HSE12 predicts that CoMn7 (Fm-3m) has a DOS near E_F (about ±0.2 eV) of 0.431 states/eV per atom, a spin polarisation near the Fermi level of -38.82 % and a maximum spin magnetic moment on a single atom of 4.452 μB. HSE06 hybrid DFT predicts that KPt2As2 (No. 139) has a DOS near E_F (about ±0.2 eV) of 0.340 states/eV per atom. HSE06 hybrid DFT gives Ta4Au (Fmmm) (-3% biaxial strain in the (010) plane) a DOS near E_F (about ±0.2 eV) of 0.730 states/eV per atom, an E(ε) − E(0) of 34.52 meV atom⁻¹ and an average in-plane normal stress (+ tensile, − compressive) of -10.18 GPa. rev-vdW-DF2 gives TaW3 (Immm) a DOS near E_F (about ±0.2 eV) of 0.375 states/eV per atom and a mean Fermi velocity ⟨v_F⟩ of 7.764 10⁵ m/s. GGA-PBEsol gives MoNb6Pd (No. 139) a DOS near E_F (about ±0.2 eV) of 0.778 states/eV per atom, an arithmetic mean of the Voigt and Reuss shear moduli of 65.42 GPa, a Hill-averaged Young's modulus of 177.2 GPa, an elastic modulus C11 of 299.8 GPa, an elastic modulus C12 of 165.8 GPa and an elastic modulus C13 of 149.1 GPa. HSE06 hybrid DFT gives Sc2GeS (No. 166) (cell parameters taken from Sc2SiS) a DOS near E_F (about ±0.2 eV) of 0.180 states/eV per atom and a mean Fermi velocity ⟨v_F⟩ of 6.344 10⁵ m/s. mTASK predicts that Mn2As (No. 129) (+1% [100] uniaxial strain) has a DOS near E_F (about ±0.2 eV) of 0.526 states/eV per atom, a spin polarisation near the Fermi level of -45.90 % and a maximum spin magnetic moment on a single atom of 4.312 μB. Experiment gives unstrained Mn2As (Cu2Sb (C38) type, P4/nmm) an ordered moment of 3.7 μB (for Mn, 298 K, A site, neutron diffraction). PBEsol+SOC gives FeNi7 (No. 225) a DOS near E_F (about ±0.2 eV) of 1.218 states/eV per atom, a maximum spin magnetic moment on a single atom of 2.808 μB and a magnitude of the largest atomic orbital magnetic moment of 0.057 μB. WC predicts that Hf2ZrN2 (No. 166) has a DOS near E_F (about ±0.2 eV) of 0.363 states/eV per atom. r2SCAN+SOC gives La3YO (No. 221) (remark: doubtful) a DOS near E_F (about ±0.2 eV) of 0.792 states/eV per atom. HISS predicts that SrZnInGa2 (No. 44) has a DOS near E_F (about ±0.2 eV) of 0.202 states/eV per atom. HSE06 hybrid DFT gives Gd2Mn2Si5Ge (No. 38) a DOS near E_F (about ±0.2 eV) of 0.415 states/eV per atom, a spin polarisation near the Fermi level of -46.81 % and a maximum spin magnetic moment on a single atom of 6.965 μB. WC gives rocksalt CrC a DOS near E_F (about ±0.2 eV) of 1.039 states/eV per atom, a mean Fermi velocity ⟨v_F⟩ of 2.451 10⁵ m/s, a spin polarisation near the Fermi level of 52.56 % and a maximum spin magnetic moment on a single atom of 1.355 μB. GGA-PBEsol predicts that SrTaIr2Al (No. 119) has a DOS near E_F (about ±0.2 eV) of 0.769 states/eV per atom, an arithmetic mean of the Voigt and Reuss shear moduli of 40.03 GPa, a Hill-averaged Young's modulus of 109.5 GPa, an elastic modulus C11 of 177.0 GPa, an elastic modulus C12 of 114.8 GPa and an elastic modulus C13 of 115.8 GPa. DFT-LDA predicts that MoAuAl (No. 107) has a DOS near E_F (about ±0.2 eV) of 0.584 states/eV per atom and a mean Fermi velocity ⟨v_F⟩ of 3.985 10⁵ m/s. rVV10 gives WO2 (No. 15) a DOS near E_F (about ±0.2 eV) of 0.368 states/eV per atom. r2SCAN meta-GGA predicts that PbGe2 (No. 141) has a DOS near E_F (about ±0.2 eV) of 0.144 states/eV per atom. rev-vdW-DF2 gives CuAu2NiIn (No. 156) (cell parameters taken from CuAu2AgIn) a DOS near E_F (about ±0.2 eV) of 0.608 states/eV per atom. GGA-PBEsol gives ZrSe (No. 187) (cell parameters taken from ZrTe) a DOS near E_F (about ±0.2 eV) of 0.155 states/eV per atom and a mean Fermi velocity ⟨v_F⟩ of 2.704 10⁵ m/s. HSE06 hybrid DFT gives Sc2GeTe (No. 194) (+2.4% [11-20] uniaxial strain) a DOS near E_F (about ±0.2 eV) of 0.113 states/eV per atom, an E(ε) − E(0) of 4.125 meV atom⁻¹ and a uniaxial tensile stress (negative in compression) of 2.334 GPa. DFT-LDA gives Sc2HfN (Immm) (+2.4% biaxial strain in the (001) plane, other dimensions held) a DOS near E_F (about ±0.2 eV) of 0.896 states/eV per atom and a mean Fermi velocity ⟨v_F⟩ of 2.597 10⁵ m/s. r2SCAN meta-GGA predicts that Lu2CrAuC (No. 123) (pressurized to 4 GPa) has a DOS near E_F (about ±0.2 eV) of 0.334 states/eV per atom and a spin polarisation near the Fermi level of 25.83 %. optB86b-vdW predicts that CaAg2 (No. 74) ((010)-plane biaxial strain: +3%) has a DOS near E_F (about ±0.2 eV) of 0.358 states/eV per atom, an E(ε) − E(0) of 14.19 meV atom⁻¹ and an average in-plane normal stress (+ tensile, − compressive) of 3.320 GPa. GGA-PBEsol gives SrMgZn2Ga (No. 44) a DOS near E_F (about ±0.2 eV) of 0.535 states/eV per atom, an arithmetic mean of the Voigt and Reuss shear moduli of 23.01 GPa, a Hill-averaged Young's modulus of 59.62 GPa, a directionally averaged bare plasma frequency of 5.788 eV, a directionally averaged resistivity–mean free path product of 10.94 10⁻¹⁶ Ω m² and a Hill-averaged Poisson ratio of 0.296.